## low-density a-InGaZnO₄ model with ρ = 5.53 g·cm⁻³, O atom (bonded to 1 In, 1 Ga and 1 Zn at 1.86 to 2.08 Å), sample 6, generated by quenching, no defect introduced
LAK on r²SCAN geometries results
remark: such values missed their lab check; a learned potential made the glass
¹⁷O quadrupolar coupling constant C_Q: 4.45 MHz